Calculated properties

VPd2 intermetallic, (100)-oriented slab, ca. 12 Å thick, outermost palladium exchanged for copper; GGA-PBEsol; density of states N(E) averaged over approximately EF ± 0.2 eV: 0.838 states/eV per atom
chalcopyrite AgInS2 (space group I-42d), Si substituting for Ag, 1 in 10; GGA-PBEsol; substitution energy: 1.9 eV
monoclinic indium bismuth sulfide (InBiS2) (space group C2/m), (010) facet, 7.4 Å thick layer; HSE; computed minimum direct band gap: 0.605 eV
scheelite-type CaMoO4(101) slab (space group I41/a), 9.5 Å thick layer; r²SCAN; valence band maximum below the vacuum level: 6.4 eV
trigonal indium tin vanadium bromide (InSnVBr6) (space group P312); PBEsol+DMFT; largest screened d-shell local moment in the paramagnetic phase: 2.660 μ_B; largest instantaneous d-electron local moment: 2.878 μ_B
cubic TiRuRhAl intermetallic (space group F-43m), (110) facet, 10.6 Å thick layer; GGA-PBEsol; density of states N(E) averaged over approximately EF ± 0.2 eV: 0.515 states/eV per atom
tetragonal Zr2In3 intermetallic (space group P4/m); r²SCAN; ρ_calc: 7.896 g cm⁻³; mean NN distance: 2.993 angstrom; a: 7.031 angstrom; lattice parameter c: 4.483 angstrom; average distance between Zr and its 12 nearest neighbours: 3.159 angstrom
orthorhombic In3Ga5P7As (space group Pmm2), neutral Va_In (site 1 of 3), 32-atom simulation cell; GGA-PBEsol (remark: doubtful); net magnetic moment of the simulation cell (spin only): 0.302 μ_B; largest local spin magnetic moment μ_spin: 0.030 μ_B
YIrSi3 (space group I4mm), (100) surface, 6.2 Å film; r²SCAN; work function φ: 4.2 eV
monoclinic TaSi2C3 (space group Cm), neutral Va_Si (site 2 of 4), 36-atom simulation cell; GGA-PBEsol; density of states N(E) averaged over approximately EF ± 0.4 eV: 0.179 states/eV per atom
LaYAu4 (space group P4/mmm), (101) surface, 10.4 Å film; r²SCAN; density of states N(E) averaged over approximately EF ± 0.2 eV: 0.491 states/eV per atom
TaNb5As2P4 (space group P1), Zr substituting for Ta, 1 in 4; r²SCAN; a: 3.383 angstrom; lattice parameter b: 3.384 angstrom; lattice parameter c: 17.54 angstrom; average nearest-neighbor distance at the 6-coordinate dopant site: 2.612 angstrom; lattice volume change on a per-atom basis: 0.750 %
K2TiBr4I2 (space group C2/m); GGA-PBEsol (remark: doubtful); electron band mass: 1.60 m₀
tetragonal Ti3IrCo2 intermetallic (space group P4/mmm); r²SCAN; density of states N(E) averaged over approximately EF ± 0.2 eV: 0.704 states/eV per atom; spin polarization near EF: 64.25 %; largest local spin magnetic moment μ_spin: 1.414 μ_B
tetragonal calcium magnesium platinum silicide (Ca2MgPt4Si3) (space group P-4m2), In_Si (4-fold site), 1 in every 12 substituted; SG4; density of states N(E) averaged over approximately EF ± 0.4 eV: 0.487 states/eV per atom
rhombohedral HgSbAs(11-20) slab (space group R3m), 3.9 Å thick layer; GGA-PBEsol; surface formation energy: 0.4 J m⁻²